We ran hybrid DFT (HSE06) on the Al–Cl complex (Al_Si–Cl_C) in 4H-SiC (P63mc) and found that its double acceptor level (-1/-2) above E_v is 3.11 eV and its double acceptor level (-1/-2) below E_c is 0.03 eV.
When triclinic C4H6CdClN3O3S(10-1) surface (P-1) (outermost layer O (out of OH), subsurface H (out of HS), S (out of HS), CO2H, H (out of OH) and C, from the bulk band edges) is calculated with r2SCAN+rVV10, the electron affinity is 2.74 eV.
We ran hybrid DFT (HSE06) on Mg on Hf's site next to W on Hf's site in monoclinic HfO2 (P21/c) (remark: the host may rearrange around Mg_Hf–W_Hf(+2); the host may rearrange around Mg_Hf(+2)) and found that its complex binding energy (> 0 is attractive) for Fermi level at the host's own trapped hole's level is -0.23 eV.
We ran r2SCAN+rVV10 with HSE06 band edges on In4AsP3 (Amm2) and found that its p-type Fermi-level pinning energy relative to the valence band maximum is -0.53 eV and its n-type doping limit below the CBM is -0.88 eV.
We ran DFT (r2SCAN) on a random alloy of HfxSc1−xB2 (x = 0.5) (P6/mmm) and found that its average volume per atom is 9.9 Å^3/atom.
When Li on Mg's site in MgO (Fm-3m) is calculated with DD-RSH-CAM (remark: further charges may be stable), the zero-phonon line for electron capture in charge state 0 is 6.66 eV, the relaxation energy for electron capture in charge state 0 is 1.50 eV, the avg. phonon energy (e⁻ capture at q = 0) is 67 meV, the lower limit on the Huang–Rhys factor for electron capture by a center of charge 0 is 22.2, the classical activation energy for non-radiative electron capture by a centre of charge 0 is 4.46 eV and the E_em (radiative e⁻ capture, initial charge 0) is 5.17 eV.
We ran DFT (r2SCAN) on cubic RbAu(110) surface (Pm-3m) (outermost layer RbAu, subsurface RbAu, from the bulk band edges) and found that its ionisation energy is 3.29 eV.
When tetragonal Mn3Co4Ga(101) surface (I4/mmm) (outermost layer a half-occupied layer of Co, subsurface Mn, Co and Mn and, on the other side, outermost layer a half-occupied layer of Co, subsurface Ga) is calculated with DFT (r2SCAN), the average surface energy is 2.43 J/m^2 and the tensile surface stress averaged over both faces and all in-plane directions is -0.6 N/m.